First-principles data

Sn₂Ge₆S₃Se₅ (No. 6), freestanding sheet, 2-layer
functional: PBE
computed bandgap energy: 0.94 eV

InGaPSb (Pm)
functional: HSE06
remark: doubtful: the step to a band edge, which was taken from another method's bands, may not hold here
computed bandgap energy: 0.00 eV